Relaxed structures from a DFT study of these cases:
- a 2-atom Re cluster on Pt(111)
- a single Re adatom on Pt(111)
- a 3-atom Re cluster on Pt(111)
- a 4-atom Re cluster on Pt(111)
- a 5-atom Re cluster on Pt(111)
- a 6-atom Re cluster on Pt(111)

They can include metastable forms and reference structures, such as a clean host or a free molecule. Learned potentials proposed many of the starting structures, and made any amorphous part.

A slab (Pt64Re, net moment 1.6 μB), relaxed in r2SCAN+rVV10 with the first 32 atoms held:
65
Lattice="11.1036 0 0 5.5518 9.616 0 0 0 25.3" pbc="T T F"
Pt 1.388 0.801 2
Pt 4.164 0.801 2
Pt 6.94 0.801 2
Pt 9.716 0.801 2
Pt 2.776 3.205 2
Pt 5.552 3.205 2
Pt 8.328 3.205 2
Pt 11.104 3.205 2
Pt 4.164 5.609 2
Pt 6.94 5.609 2
Pt 9.716 5.609 2
Pt 12.492 5.609 2
Pt 5.552 8.013 2
Pt 8.328 8.013 2
Pt 11.104 8.013 2
Pt 13.879 8.013 2
Pt 2.776 1.603 4.266
Pt 5.552 1.603 4.266
Pt 8.328 1.603 4.266
Pt 11.104 1.603 4.266
Pt 4.164 4.007 4.266
Pt 6.94 4.007 4.266
Pt 9.716 4.007 4.266
Pt 12.492 4.007 4.266
Pt 5.552 6.411 4.266
Pt 8.328 6.411 4.266
Pt 11.104 6.411 4.266
Pt 13.879 6.411 4.266
Pt 6.94 8.815 4.266
Pt 9.716 8.815 4.266
Pt 12.492 8.815 4.266
Pt 15.267 8.815 4.266
Pt 0.022 0.013 6.523
Pt 5.529 0.013 6.523
Pt 8.327 0.002 6.483
Pt 6.928 2.408 6.503
Pt 9.726 2.409 6.503
Pt 2.775 4.783 6.524
Pt 5.55 4.797 6.503
Pt 8.327 4.808 6.502
Pt 11.105 4.797 6.504
Pt 4.164 7.211 6.483
Pt 6.949 7.219 6.503
Pt 9.706 7.219 6.504
Pt 12.49 7.212 6.483
Pt 2.776 0.029 6.595
Pt 1.413 2.391 6.595
Pt 4.14 2.391 6.599
Pt 7.008 0.792 8.777
Pt 9.646 0.792 8.778
Pt 5.555 3.208 8.796
Pt 8.326 3.214 8.785
Pt 11.1 3.204 8.795
Pt 6.946 5.605 8.785
Pt 9.704 5.603 8.785
Pt 4.19 5.673 8.777
Pt 12.46 5.671 8.778
Pt 5.508 7.959 8.778
Pt 8.324 8.012 8.795
Pt 11.141 7.956 8.778
Pt 13.877 8.012 8.796
Pt 1.14 0.659 8.934
Pt 4.411 0.659 8.937
Pt 2.775 3.491 8.938
Re 2.776 1.603 10.286

A slab (Pt64Re, net moment 0.3 μB), relaxed in RPBE with the first 32 atoms held:
65
Lattice="11.2939 0 0 5.6469 9.7808 0 0 0 25.7336" pbc="T T F"
Pt 1.412 0.815 2.034
Pt 4.235 0.815 2.034
Pt 7.059 0.815 2.034
Pt 9.883 0.815 2.034
Pt 2.824 3.26 2.034
Pt 5.647 3.26 2.034
Pt 8.471 3.26 2.034
Pt 11.294 3.26 2.034
Pt 4.235 5.705 2.034
Pt 7.059 5.705 2.034
Pt 9.883 5.705 2.034
Pt 12.706 5.705 2.034
Pt 5.647 8.15 2.034
Pt 8.471 8.15 2.034
Pt 11.294 8.15 2.034
Pt 14.117 8.15 2.034
Pt 2.824 1.631 4.339
Pt 5.647 1.631 4.339
Pt 8.471 1.631 4.339
Pt 11.294 1.631 4.339
Pt 4.235 4.076 4.339
Pt 7.059 4.076 4.339
Pt 9.883 4.076 4.339
Pt 12.706 4.076 4.339
Pt 5.647 6.521 4.339
Pt 8.471 6.521 4.339
Pt 11.294 6.521 4.339
Pt 14.117 6.521 4.339
Pt 7.059 8.966 4.339
Pt 9.883 8.966 4.339
Pt 12.706 8.966 4.339
Pt 15.529 8.966 4.339
Pt 0.025 0.015 6.636
Pt 5.622 0.015 6.636
Pt 8.471 0.003 6.591
Pt 7.047 2.45 6.612
Pt 9.895 2.45 6.612
Pt 2.824 4.862 6.636
Pt 5.644 4.879 6.612
Pt 8.471 4.891 6.611
Pt 11.297 4.879 6.612
Pt 4.237 7.335 6.59
Pt 7.068 7.345 6.612
Pt 9.873 7.345 6.612
Pt 12.704 7.335 6.591
Pt 2.824 0.03 6.706
Pt 1.438 2.431 6.706
Pt 4.21 2.431 6.706
Pt 7.127 0.806 8.923
Pt 9.814 0.806 8.923
Pt 5.651 3.264 8.941
Pt 8.471 3.27 8.929
Pt 11.29 3.264 8.941
Pt 7.066 5.702 8.929
Pt 9.876 5.702 8.929
Pt 4.261 5.771 8.923
Pt 12.681 5.771 8.923
Pt 5.605 8.097 8.923
Pt 8.471 8.147 8.941
Pt 11.338 8.098 8.923
Pt 14.118 8.152 8.936
Pt 1.158 0.669 9.101
Pt 4.489 0.669 9.101
Pt 2.824 3.555 9.102
Re 2.824 1.631 10.445

A slab (Pt64Re, net moment 0.4 μB), relaxed in PBEsol with the first 32 atoms held:
65
Lattice="11.0829 0 0 5.5415 9.5981 0 0 0 25.2529" pbc="T T F"
Pt 1.386 0.799 1.996
Pt 4.156 0.799 1.996
Pt 6.927 0.799 1.996
Pt 9.698 0.799 1.996
Pt 2.771 3.199 1.996
Pt 5.542 3.199 1.996
Pt 8.312 3.199 1.996
Pt 11.083 3.199 1.996
Pt 4.156 5.599 1.996
Pt 6.927 5.599 1.996
Pt 9.698 5.599 1.996
Pt 12.469 5.599 1.996
Pt 5.542 7.998 1.996
Pt 8.312 7.998 1.996
Pt 11.083 7.998 1.996
Pt 13.853 7.998 1.996
Pt 2.771 1.6 4.258
Pt 5.542 1.6 4.258
Pt 8.312 1.6 4.258
Pt 11.083 1.6 4.258
Pt 4.156 4 4.258
Pt 6.927 4 4.258
Pt 9.698 4 4.258
Pt 12.469 4 4.258
Pt 5.542 6.399 4.258
Pt 8.312 6.399 4.258
Pt 11.083 6.399 4.258
Pt 13.853 6.399 4.258
Pt 6.927 8.799 4.258
Pt 9.698 8.799 4.258
Pt 12.469 8.799 4.258
Pt 15.239 8.799 4.258
Pt 0.019 0.012 6.508
Pt 5.523 0.012 6.508
Pt 8.312 0.001 6.471
Pt 6.918 2.404 6.491
Pt 9.707 2.404 6.491
Pt 2.771 4.778 6.508
Pt 5.54 4.79 6.491
Pt 8.312 4.8 6.49
Pt 11.085 4.79 6.491
Pt 4.156 7.199 6.471
Pt 6.935 7.205 6.491
Pt 9.69 7.205 6.491
Pt 12.468 7.199 6.471
Pt 2.771 0.026 6.579
Pt 1.408 2.387 6.579
Pt 4.134 2.387 6.579
Pt 6.992 0.792 8.756
Pt 9.633 0.792 8.756
Pt 5.553 3.206 8.772
Pt 8.312 3.209 8.763
Pt 11.072 3.206 8.773
Pt 6.934 5.595 8.763
Pt 9.691 5.596 8.763
Pt 4.181 5.66 8.756
Pt 12.444 5.66 8.756
Pt 5.501 7.947 8.756
Pt 11.124 7.948 8.756
Pt 8.312 7.987 8.772
Pt 13.854 7.999 8.77
Pt 1.147 0.663 8.903
Pt 4.395 0.663 8.903
Pt 2.771 3.476 8.903
Re 2.771 1.6 10.262

A slab (Pt64Re2), relaxed in r2SCAN+rVV10 with the first 32 atoms held:
66
Lattice="11.1036 0 0 5.5518 9.616 0 0 0 25.3" pbc="T T F"
Pt 1.388 0.801 2
Pt 4.164 0.801 2
Pt 6.94 0.801 2
Pt 9.716 0.801 2
Pt 2.776 3.205 2
Pt 5.552 3.205 2
Pt 8.328 3.205 2
Pt 11.104 3.205 2
Pt 4.164 5.609 2
Pt 6.94 5.609 2
Pt 9.716 5.609 2
Pt 12.492 5.609 2
Pt 5.552 8.013 2
Pt 8.328 8.013 2
Pt 11.104 8.013 2
Pt 13.879 8.013 2
Pt 2.776 1.603 4.266
Pt 5.552 1.603 4.266
Pt 8.328 1.603 4.266
Pt 11.104 1.603 4.266
Pt 4.164 4.007 4.266
Pt 6.94 4.007 4.266
Pt 9.716 4.007 4.266
Pt 12.492 4.007 4.266
Pt 5.552 6.411 4.266
Pt 8.328 6.411 4.266
Pt 11.104 6.411 4.266
Pt 13.879 6.411 4.266
Pt 6.94 8.815 4.266
Pt 9.716 8.815 4.266
Pt 12.492 8.815 4.266
Pt 15.267 8.815 4.266
Pt 5.549 0.005 6.515
Pt 8.313 0.018 6.509
Pt 11.1 0.026 6.489
Pt 1.397 2.402 6.488
Pt 4.184 2.409 6.526
Pt 9.693 2.423 6.526
Pt 5.534 4.814 6.521
Pt 11.078 4.822 6.527
Pt 13.857 4.802 6.489
Pt 6.927 7.229 6.52
Pt 12.471 7.22 6.509
Pt 15.246 7.227 6.51
Pt 8.335 9.6 6.526
Pt 6.934 2.437 6.56
Pt 8.309 4.821 6.604
Pt 9.686 7.205 6.558
Pt 6.678 5.766 8.748
Pt 1.394 0.814 8.808
Pt 4.156 0.808 8.82
Pt 6.916 0.823 8.806
Pt 9.719 0.783 8.801
Pt 2.771 3.199 8.808
Pt 11.193 3.158 8.796
Pt 4.036 5.638 8.788
Pt 12.514 5.621 8.801
Pt 11.077 8.028 8.805
Pt 13.822 8.05 8.804
Pt 5.465 8.115 8.788
Pt 8.495 3.133 8.878
Pt 5.465 3.202 8.917
Pt 9.866 5.509 8.878
Pt 8.291 8.094 8.917
Re 7.199 4.163 10.637
Re 8.326 6.113 10.641

A slab (Pt64Re2), relaxed in r2SCAN+rVV10 with the first 32 atoms held:
66
Lattice="11.1036 0 0 5.5518 9.616 0 0 0 25.3" pbc="T T F"
Pt 1.388 0.801 2
Pt 4.164 0.801 2
Pt 6.94 0.801 2
Pt 9.716 0.801 2
Pt 2.776 3.205 2
Pt 5.552 3.205 2
Pt 8.328 3.205 2
Pt 11.104 3.205 2
Pt 4.164 5.609 2
Pt 6.94 5.609 2
Pt 9.716 5.609 2
Pt 12.492 5.609 2
Pt 5.552 8.013 2
Pt 8.328 8.013 2
Pt 11.104 8.013 2
Pt 13.879 8.013 2
Pt 2.776 1.603 4.266
Pt 5.552 1.603 4.266
Pt 8.328 1.603 4.266
Pt 11.104 1.603 4.266
Pt 4.164 4.007 4.266
Pt 6.94 4.007 4.266
Pt 9.716 4.007 4.266
Pt 12.492 4.007 4.266
Pt 5.552 6.411 4.266
Pt 8.328 6.411 4.266
Pt 11.104 6.411 4.266
Pt 13.879 6.411 4.266
Pt 6.94 8.815 4.266
Pt 9.716 8.815 4.266
Pt 12.492 8.815 4.266
Pt 15.267 8.815 4.266
Pt 5.554 0.019 6.526
Pt 4.185 2.417 6.524
Pt 6.967 2.415 6.505
Pt 9.742 2.41 6.527
Pt 2.793 4.802 6.526
Pt 5.575 4.827 6.505
Pt 8.345 4.819 6.513
Pt 11.114 4.795 6.533
Pt 6.957 7.233 6.527
Pt 9.709 7.228 6.533
Pt 12.479 7.206 6.506
Pt 15.258 7.212 6.491
Pt 13.874 9.609 6.492
Pt 16.649 9.613 6.49
Pt 2.792 0.016 6.579
Pt 1.409 2.412 6.579
Pt 1.168 0.676 8.739
Pt 7.003 0.818 8.804
Pt 9.632 0.799 8.799
Pt 4.344 0.893 8.845
Pt 8.359 3.236 8.816
Pt 2.945 3.317 8.845
Pt 5.662 3.27 8.807
Pt 6.981 5.622 8.816
Pt 9.751 5.63 8.819
Pt 12.512 5.629 8.807
Pt 4.21 5.658 8.804
Pt 5.508 7.944 8.799
Pt 11.13 8.022 8.807
Pt 13.874 8.011 8.803
Pt 11.07 3.253 8.909
Pt 8.351 7.962 8.908
Re 2.812 0.335 10.634
Re 1.696 2.271 10.635

A slab (Pt64Re2, net moment 3.3 μB), relaxed in r2SCAN+rVV10 with the first 32 atoms held:
66
Lattice="11.1036 0 0 5.5518 9.616 0 0 0 25.3" pbc="T T F"
Pt 1.388 0.801 2
Pt 4.164 0.801 2
Pt 6.94 0.801 2
Pt 9.716 0.801 2
Pt 2.776 3.205 2
Pt 5.552 3.205 2
Pt 8.328 3.205 2
Pt 11.104 3.205 2
Pt 4.164 5.609 2
Pt 6.94 5.609 2
Pt 9.716 5.609 2
Pt 12.492 5.609 2
Pt 5.552 8.013 2
Pt 8.328 8.013 2
Pt 11.104 8.013 2
Pt 13.879 8.013 2
Pt 2.776 1.603 4.266
Pt 5.552 1.603 4.266
Pt 8.328 1.603 4.266
Pt 11.104 1.603 4.266
Pt 4.164 4.007 4.266
Pt 6.94 4.007 4.266
Pt 9.716 4.007 4.266
Pt 12.492 4.007 4.266
Pt 5.552 6.411 4.266
Pt 8.328 6.411 4.266
Pt 11.104 6.411 4.266
Pt 13.879 6.411 4.266
Pt 6.94 8.815 4.266
Pt 9.716 8.815 4.266
Pt 12.492 8.815 4.266
Pt 15.267 8.815 4.266
Pt 2.77 0.001 6.52
Pt 8.328 0.001 6.517
Pt 11.099 0.002 6.517
Pt 1.392 2.408 6.501
Pt 4.163 2.403 6.506
Pt 6.934 2.406 6.501
Pt 9.715 2.401 6.517
Pt 5.553 4.809 6.505
Pt 8.331 4.806 6.521
Pt 11.1 4.805 6.521
Pt 13.878 4.809 6.506
Pt 4.161 7.206 6.5
Pt 6.937 7.217 6.52
Pt 12.49 7.216 6.522
Pt 11.105 9.614 6.521
Pt 9.716 7.212 6.602
Pt 4.163 0.825 8.8
Pt 9.712 0.801 8.815
Pt 1.359 0.857 8.815
Pt 6.964 0.856 8.816
Pt 2.784 3.211 8.802
Pt 5.543 3.211 8.801
Pt 8.292 3.154 8.815
Pt 11.137 3.154 8.816
Pt 9.717 5.395 8.816
Pt 4.164 5.599 8.801
Pt 6.921 5.599 8.8
Pt 12.511 5.598 8.8
Pt 5.489 8.009 8.815
Pt 13.938 8.008 8.816
Pt 8.142 8.123 8.808
Pt 11.287 8.119 8.822
Re 9.696 7.212 10.421
Re 9.525 7.219 12.624

A slab (Pt64Re2), relaxed in RPBE with the first 32 atoms held:
66
Lattice="11.2939 0 0 5.6469 9.7808 0 0 0 25.7336" pbc="T T F"
Pt 1.412 0.815 2.034
Pt 4.235 0.815 2.034
Pt 7.059 0.815 2.034
Pt 9.883 0.815 2.034
Pt 2.824 3.26 2.034
Pt 5.647 3.26 2.034
Pt 8.471 3.26 2.034
Pt 11.294 3.26 2.034
Pt 4.235 5.705 2.034
Pt 7.059 5.705 2.034
Pt 9.883 5.705 2.034
Pt 12.706 5.705 2.034
Pt 5.647 8.15 2.034
Pt 8.471 8.15 2.034
Pt 11.294 8.15 2.034
Pt 14.117 8.15 2.034
Pt 2.824 1.631 4.339
Pt 5.647 1.631 4.339
Pt 8.471 1.631 4.339
Pt 11.294 1.631 4.339
Pt 4.235 4.076 4.339
Pt 7.059 4.076 4.339
Pt 9.883 4.076 4.339
Pt 12.706 4.076 4.339
Pt 5.647 6.521 4.339
Pt 8.471 6.521 4.339
Pt 11.294 6.521 4.339
Pt 14.117 6.521 4.339
Pt 7.059 8.966 4.339
Pt 9.883 8.966 4.339
Pt 12.706 8.966 4.339
Pt 15.529 8.966 4.339
Pt 5.641 0.004 6.622
Pt 8.45 0.02 6.615
Pt 11.291 0.025 6.592
Pt 1.425 2.438 6.591
Pt 4.26 2.45 6.636
Pt 9.857 2.465 6.631
Pt 5.632 4.896 6.634
Pt 11.264 4.903 6.631
Pt 14.094 4.881 6.592
Pt 7.048 7.347 6.634
Pt 12.679 7.344 6.615
Pt 15.505 7.35 6.61
Pt 8.48 9.758 6.636
Pt 7.053 2.482 6.672
Pt 8.451 4.902 6.719
Pt 9.848 7.323 6.672
Pt 7.033 0.839 8.947
Pt 9.887 0.796 8.936
Pt 11.403 3.198 8.936
Pt 4.095 5.736 8.918
Pt 12.726 5.712 8.936
Pt 6.767 5.875 8.923
Pt 11.26 8.162 8.947
Pt 14.053 8.189 8.94
Pt 5.551 8.258 8.918
Pt 1.42 0.825 8.951
Pt 4.228 0.82 8.967
Pt 2.82 3.25 8.951
Pt 8.666 3.179 9.038
Pt 10.051 5.577 9.038
Pt 5.547 3.256 9.083
Pt 8.424 8.241 9.083
Re 7.345 4.229 10.776
Re 8.483 6.198 10.777

A slab (Pt64Re2), relaxed in PBEsol with the first 32 atoms held:
66
Lattice="11.0829 0 0 5.5415 9.5981 0 0 0 25.2529" pbc="T T F"
Pt 1.386 0.799 1.996
Pt 4.156 0.799 1.996
Pt 6.927 0.799 1.996
Pt 9.698 0.799 1.996
Pt 2.771 3.199 1.996
Pt 5.542 3.199 1.996
Pt 8.312 3.199 1.996
Pt 11.083 3.199 1.996
Pt 4.156 5.599 1.996
Pt 6.927 5.599 1.996
Pt 9.698 5.599 1.996
Pt 12.469 5.599 1.996
Pt 5.542 7.998 1.996
Pt 8.312 7.998 1.996
Pt 11.083 7.998 1.996
Pt 13.853 7.998 1.996
Pt 2.771 1.6 4.258
Pt 5.542 1.6 4.258
Pt 8.312 1.6 4.258
Pt 11.083 1.6 4.258
Pt 4.156 4 4.258
Pt 6.927 4 4.258
Pt 9.698 4 4.258
Pt 12.469 4 4.258
Pt 5.542 6.399 4.258
Pt 8.312 6.399 4.258
Pt 11.083 6.399 4.258
Pt 13.853 6.399 4.258
Pt 6.927 8.799 4.258
Pt 9.698 8.799 4.258
Pt 12.469 8.799 4.258
Pt 15.239 8.799 4.258
Pt 5.538 0.003 6.502
Pt 8.295 0.016 6.494
Pt 11.082 0.021 6.473
Pt 1.4 2.392 6.472
Pt 4.178 2.401 6.513
Pt 6.923 2.429 6.548
Pt 9.679 2.414 6.507
Pt 5.528 4.8 6.508
Pt 11.062 4.809 6.507
Pt 13.836 4.79 6.473
Pt 6.919 7.211 6.508
Pt 9.671 7.188 6.548
Pt 12.447 7.206 6.494
Pt 15.217 7.212 6.489
Pt 8.322 9.579 6.513
Pt 8.299 4.808 6.589
Pt 6.668 5.749 8.746
Pt 1.393 0.807 8.78
Pt 4.152 0.802 8.797
Pt 6.908 0.816 8.783
Pt 9.706 0.778 8.766
Pt 11.185 3.141 8.764
Pt 2.769 3.191 8.78
Pt 4.035 5.627 8.75
Pt 12.492 5.603 8.766
Pt 11.06 8.008 8.783
Pt 13.801 8.03 8.773
Pt 5.457 8.09 8.75
Pt 8.495 3.119 8.859
Pt 5.448 3.19 8.899
Pt 9.859 5.483 8.859
Pt 8.274 8.085 8.899
Re 7.199 4.139 10.58
Re 8.329 6.094 10.581

A slab (Pt64Re2, net moment 2.2 μB), relaxed in RPBE with the first 32 atoms held:
66
Lattice="11.2939 0 0 5.6469 9.7808 0 0 0 25.7336" pbc="T T F"
Pt 1.412 0.815 2.034
Pt 4.235 0.815 2.034
Pt 7.059 0.815 2.034
Pt 9.883 0.815 2.034
Pt 2.824 3.26 2.034
Pt 5.647 3.26 2.034
Pt 8.471 3.26 2.034
Pt 11.294 3.26 2.034
Pt 4.235 5.705 2.034
Pt 7.059 5.705 2.034
Pt 9.883 5.705 2.034
Pt 12.706 5.705 2.034
Pt 5.647 8.15 2.034
Pt 8.471 8.15 2.034
Pt 11.294 8.15 2.034
Pt 14.117 8.15 2.034
Pt 2.824 1.631 4.339
Pt 5.647 1.631 4.339
Pt 8.471 1.631 4.339
Pt 11.294 1.631 4.339
Pt 4.235 4.076 4.339
Pt 7.059 4.076 4.339
Pt 9.883 4.076 4.339
Pt 12.706 4.076 4.339
Pt 5.647 6.521 4.339
Pt 8.471 6.521 4.339
Pt 11.294 6.521 4.339
Pt 14.117 6.521 4.339
Pt 7.059 8.966 4.339
Pt 9.883 8.966 4.339
Pt 12.706 8.966 4.339
Pt 15.529 8.966 4.339
Pt 8.47 0.001 6.621
Pt 11.293 0.001 6.621
Pt 1.417 2.449 6.605
Pt 4.236 2.442 6.61
Pt 7.055 2.448 6.606
Pt 9.883 2.446 6.621
Pt 5.651 4.893 6.61
Pt 8.477 4.893 6.631
Pt 11.288 4.893 6.631
Pt 14.114 4.893 6.61
Pt 4.235 7.331 6.606
Pt 7.063 7.341 6.631
Pt 12.701 7.34 6.632
Pt 8.469 9.775 6.631
Pt 11.295 9.774 6.632
Pt 9.882 7.336 6.718
Pt 4.237 0.838 8.942
Pt 2.834 3.266 8.938
Pt 5.639 3.266 8.938
Pt 4.236 5.696 8.938
Pt 7.04 5.694 8.941
Pt 12.727 5.695 8.942
Pt 9.882 0.816 8.951
Pt 1.385 0.872 8.952
Pt 7.085 0.87 8.954
Pt 8.437 3.209 8.953
Pt 11.33 3.21 8.953
Pt 9.885 5.488 8.981
Pt 5.585 8.148 8.952
Pt 14.178 8.146 8.954
Pt 8.283 8.261 8.98
Pt 11.482 8.258 8.984
Re 9.873 7.335 10.607
Re 9.802 7.342 12.82

A slab (Pt64Re2, net moment 1.7 μB), relaxed in PBEsol with the first 32 atoms held:
66
Lattice="11.0829 0 0 5.5415 9.5981 0 0 0 25.2529" pbc="T T F"
Pt 1.386 0.799 1.996
Pt 4.156 0.799 1.996
Pt 6.927 0.799 1.996
Pt 9.698 0.799 1.996
Pt 2.771 3.199 1.996
Pt 5.542 3.199 1.996
Pt 8.312 3.199 1.996
Pt 11.083 3.199 1.996
Pt 4.156 5.599 1.996
Pt 6.927 5.599 1.996
Pt 9.698 5.599 1.996
Pt 12.469 5.599 1.996
Pt 5.542 7.998 1.996
Pt 8.312 7.998 1.996
Pt 11.083 7.998 1.996
Pt 13.853 7.998 1.996
Pt 2.771 1.6 4.258
Pt 5.542 1.6 4.258
Pt 8.312 1.6 4.258
Pt 11.083 1.6 4.258
Pt 4.156 4 4.258
Pt 6.927 4 4.258
Pt 9.698 4 4.258
Pt 12.469 4 4.258
Pt 5.542 6.399 4.258
Pt 8.312 6.399 4.258
Pt 11.083 6.399 4.258
Pt 13.853 6.399 4.258
Pt 6.927 8.799 4.258
Pt 9.698 8.799 4.258
Pt 12.469 8.799 4.258
Pt 15.239 8.799 4.258
Pt 8.313 0.001 6.5
Pt 11.082 0.002 6.5
Pt 1.39 2.403 6.486
Pt 4.156 2.398 6.491
Pt 6.923 2.403 6.486
Pt 9.698 2.399 6.499
Pt 5.544 4.801 6.491
Pt 8.316 4.8 6.508
Pt 11.08 4.8 6.508
Pt 13.852 4.801 6.492
Pt 4.156 7.194 6.486
Pt 6.929 7.203 6.508
Pt 12.466 7.202 6.508
Pt 8.31 9.596 6.508
Pt 11.084 9.595 6.508
Pt 9.698 7.199 6.576
Pt 1.362 0.846 8.781
Pt 4.157 0.822 8.775
Pt 6.95 0.846 8.781
Pt 9.697 0.801 8.782
Pt 2.778 3.204 8.77
Pt 5.535 3.205 8.77
Pt 8.285 3.158 8.781
Pt 11.111 3.158 8.781
Pt 9.698 5.418 8.804
Pt 4.157 5.592 8.77
Pt 6.909 5.59 8.774
Pt 12.487 5.59 8.775
Pt 5.491 7.997 8.781
Pt 13.904 7.997 8.781
Pt 8.156 8.091 8.804
Pt 11.241 8.09 8.804
Re 9.696 7.2 10.491
Re 9.663 7.206 12.647

A slab (Pt64Re3, net moment 2.3 μB), relaxed in r2SCAN+rVV10 with the first 32 atoms held:
67
Lattice="11.1036 0 0 5.5518 9.616 0 0 0 25.3" pbc="T T F"
Pt 1.388 0.801 2
Pt 4.164 0.801 2
Pt 6.94 0.801 2
Pt 9.716 0.801 2
Pt 2.776 3.205 2
Pt 5.552 3.205 2
Pt 8.328 3.205 2
Pt 11.104 3.205 2
Pt 4.164 5.609 2
Pt 6.94 5.609 2
Pt 9.716 5.609 2
Pt 12.492 5.609 2
Pt 5.552 8.013 2
Pt 8.328 8.013 2
Pt 11.104 8.013 2
Pt 13.879 8.013 2
Pt 2.776 1.603 4.266
Pt 5.552 1.603 4.266
Pt 8.328 1.603 4.266
Pt 11.104 1.603 4.266
Pt 4.164 4.007 4.266
Pt 6.94 4.007 4.266
Pt 9.716 4.007 4.266
Pt 12.492 4.007 4.266
Pt 5.552 6.411 4.266
Pt 8.328 6.411 4.266
Pt 11.104 6.411 4.266
Pt 13.879 6.411 4.266
Pt 6.94 8.815 4.266
Pt 9.716 8.815 4.266
Pt 12.492 8.815 4.266
Pt 15.267 8.815 4.266
Pt 2.777 0.001 6.497
Pt 5.556 0.002 6.497
Pt 8.339 0.001 6.538
Pt 11.095 0.002 6.536
Pt 1.408 2.395 6.497
Pt 4.167 2.407 6.497
Pt 6.925 2.396 6.503
Pt 5.558 4.818 6.538
Pt 13.876 4.819 6.539
Pt 4.165 7.213 6.519
Pt 6.936 7.205 6.536
Pt 9.717 7.235 6.497
Pt 12.498 7.205 6.539
Pt 9.716 2.4 6.553
Pt 8.324 4.811 6.553
Pt 11.112 4.813 6.552
Pt 11.28 3.114 8.743
Pt 9.723 5.809 8.743
Pt 1.427 0.747 8.814
Pt 6.907 0.744 8.817
Pt 4.167 0.804 8.808
Pt 8.155 3.106 8.754
Pt 2.849 3.208 8.815
Pt 5.485 3.207 8.817
Pt 4.168 5.625 8.843
Pt 5.545 8.011 8.839
Pt 13.894 8.011 8.843
Pt 8.299 8.076 8.814
Pt 11.141 8.077 8.815
Pt 9.72 0.736 8.932
Pt 6.885 5.647 8.932
Pt 12.556 5.648 8.942
Re 9.737 2.618 10.708
Re 8.523 4.72 10.708
Re 10.905 4.694 10.716

A slab (Pt64Re3, net moment 1.5 μB), relaxed in r2SCAN+rVV10 with the first 32 atoms held:
67
Lattice="11.1036 0 0 5.5518 9.616 0 0 0 25.3" pbc="T T F"
Pt 1.388 0.801 2
Pt 4.164 0.801 2
Pt 6.94 0.801 2
Pt 9.716 0.801 2
Pt 2.776 3.205 2
Pt 5.552 3.205 2
Pt 8.328 3.205 2
Pt 11.104 3.205 2
Pt 4.164 5.609 2
Pt 6.94 5.609 2
Pt 9.716 5.609 2
Pt 12.492 5.609 2
Pt 5.552 8.013 2
Pt 8.328 8.013 2
Pt 11.104 8.013 2
Pt 13.879 8.013 2
Pt 2.776 1.603 4.266
Pt 5.552 1.603 4.266
Pt 8.328 1.603 4.266
Pt 11.104 1.603 4.266
Pt 4.164 4.007 4.266
Pt 6.94 4.007 4.266
Pt 9.716 4.007 4.266
Pt 12.492 4.007 4.266
Pt 5.552 6.411 4.266
Pt 8.328 6.411 4.266
Pt 11.104 6.411 4.266
Pt 13.879 6.411 4.266
Pt 6.94 8.815 4.266
Pt 9.716 8.815 4.266
Pt 12.492 8.815 4.266
Pt 15.267 8.815 4.266
Pt 2.776 0.001 6.513
Pt 5.553 0.001 6.513
Pt 8.335 0.008 6.531
Pt 11.098 0.007 6.531
Pt 4.165 2.408 6.514
Pt 6.949 2.412 6.501
Pt 9.716 2.395 6.532
Pt 12.483 2.412 6.501
Pt 5.56 4.813 6.532
Pt 8.322 4.812 6.53
Pt 11.111 4.812 6.53
Pt 13.873 4.813 6.533
Pt 6.945 7.205 6.53
Pt 9.716 7.202 6.5
Pt 12.488 7.205 6.53
Pt 4.165 7.215 6.578
Pt 4.165 0.807 8.813
Pt 1.425 0.858 8.809
Pt 6.906 0.859 8.809
Pt 2.75 3.157 8.809
Pt 5.58 3.157 8.809
Pt 8.342 3.211 8.825
Pt 11.092 3.211 8.825
Pt 4.165 5.463 8.778
Pt 9.717 5.596 8.824
Pt 8.395 8.021 8.81
Pt 11.039 8.021 8.81
Pt 5.707 8.101 8.779
Pt 13.726 8.101 8.779
Pt 6.994 5.584 8.946
Pt 12.44 5.584 8.947
Pt 9.717 0.849 8.956
Re 5.379 6.509 10.763
Re 14.055 6.509 10.763
Re 15.269 8.569 10.764

A slab (Pt64Re3, net moment 0.6 μB), relaxed in r2SCAN+rVV10 with the first 32 atoms held:
67
Lattice="11.1036 0 0 5.5518 9.616 0 0 0 25.3" pbc="T T F"
Pt 1.388 0.801 2
Pt 4.164 0.801 2
Pt 6.94 0.801 2
Pt 9.716 0.801 2
Pt 2.776 3.205 2
Pt 5.552 3.205 2
Pt 8.328 3.205 2
Pt 11.104 3.205 2
Pt 4.164 5.609 2
Pt 6.94 5.609 2
Pt 9.716 5.609 2
Pt 12.492 5.609 2
Pt 5.552 8.013 2
Pt 8.328 8.013 2
Pt 11.104 8.013 2
Pt 13.879 8.013 2
Pt 2.776 1.603 4.266
Pt 5.552 1.603 4.266
Pt 8.328 1.603 4.266
Pt 11.104 1.603 4.266
Pt 4.164 4.007 4.266
Pt 6.94 4.007 4.266
Pt 9.716 4.007 4.266
Pt 12.492 4.007 4.266
Pt 5.552 6.411 4.266
Pt 8.328 6.411 4.266
Pt 11.104 6.411 4.266
Pt 13.879 6.411 4.266
Pt 6.94 8.815 4.266
Pt 9.716 8.815 4.266
Pt 12.492 8.815 4.266
Pt 15.267 8.815 4.266
Pt 2.766 0.005 6.516
Pt 5.534 0.016 6.506
Pt 8.318 0.005 6.516
Pt 1.398 2.413 6.537
Pt 4.151 2.424 6.53
Pt 6.947 2.408 6.49
Pt 9.732 2.393 6.512
Pt 5.555 4.808 6.493
Pt 8.329 4.799 6.491
Pt 11.093 4.811 6.517
Pt 6.919 7.213 6.53
Pt 9.694 7.216 6.507
Pt 12.474 7.219 6.522
Pt 5.55 9.599 6.538
Pt 13.862 4.822 6.58
Pt 15.249 7.22 6.583
Pt 1.365 0.81 8.829
Pt 4.135 0.803 8.827
Pt 9.708 0.798 8.814
Pt 6.895 0.86 8.805
Pt 5.606 3.136 8.809
Pt 8.344 3.191 8.802
Pt 11.092 3.203 8.815
Pt 4.393 5.474 8.752
Pt 7.025 5.59 8.81
Pt 9.641 5.613 8.808
Pt 12.269 5.72 8.82
Pt 8.315 8.034 8.828
Pt 10.977 8.083 8.825
Pt 13.663 8.143 8.816
Pt 2.777 3.124 8.898
Pt 5.63 8.042 8.905
Re 13.77 5.032 10.568
Re 15.013 7.196 10.563
Re 14.428 6.093 12.492
